Simulation summary

Calculations on TaWS3Se (P3m1) with r2SCAN+D3(BJ) (remark: doubtful) yield a density of states within about 0.4 eV of the Fermi level of 0.332 states/eV per atom.